Calculated properties

crystal  space group  system  method  remark  result
4H-germanium  P6_3/mmc  neutral lattice vacancy (site 2 of 2), under -3% of biaxial strain in the (0001) plane, 32-atom cell, from the pure elements  GFN1-xTB (tight binding)  -  energy of formation 0.12 eV
arsenic (As)  -  Se at a substitutional site in a sheet, under +2% of biaxial strain in its plane, 1 in 32  DFT-LDA  doubtful  total magnetic moment per cell 0.499 μ_B; highest spin magnetic moment among all atomic sites 0.061 μ_B
ZrSn2S6  -  Sb-for-Sn substitution in a sheet, 1 in 6  HSE06 hybrid DFT  -  CBM depth below vacuum 5.78 eV
trigonal TaWSSe3  P3m1  Bi-for-S substitution, 1 in 4  rev-vdW-DF2  -  unit-cell edge length a 3.324 angstrom; c lattice constant 13.35 angstrom; average nearest-neighbor distance at the 3-coordinate dopant site 2.993 angstrom; change in average atomic volume 3.091 %
Ti3Cr3C2N4  P3m1  -  MACE-MPA-0 (machine-learned potential)  -  bulk modulus 223 GPa
half-Heusler NiMnSb  F-43m  (110) surface, 10.4 Å film  GGA-PBEsol  doubtful: the average over energy may be far from the value at the Fermi level itself, and can even change the other way  DOS spin polarization near EF 65.69 %
tetragonal PtCuAl2  P4/mmm  neutral Cu-on-Pt antisite defect, 32-atom cell, from the pure elements  PET-OMAD-S (machine-learned potential)  -  energy of formation 1.52 eV
rhombohedral ordered Mg0.75Zn0.25Se  R-3m  Br-for-Se substitution (next to 3 Mg and 3 Zn), 25% Br  GGA-PBEsol  -  theoretical largest gap near EF 0.949 eV; theoretical HOMO-LUMO gap 0.000 eV
orthorhombic TiGaSb  Fdd2  -  DFT-LDA  doubtful: it includes the strain energy of another functional's geometry  formation energy -0.39 eV atom⁻¹
orthorhombic Fe2PtPd  Pmmm  -  vdW-DF  doubtful: it includes the strain energy of another functional's geometry  formation energy -0.10 eV atom⁻¹
MoS2  -  sheet  r2SCAN meta-GGA  -  theoretical electronic band gap 1.68 eV
monoclinic InAl2N3  Cm  neutral vacancy on the N sublattice (site 5 of 6), 36-atom cell  GGA-PBE  doubtful  total magnetic moment per cell 0.225 μ_B; highest spin magnetic moment among all atomic sites 0.005 μ_B